Simulation summary

At the r2SCAN meta-GGA level, KNaAg4S3 in No. 8 shows an average bond length from K to its 13 closest atoms of 3.409 Å and an average bond length from Na to its 13 closest atoms of 3.382 Å.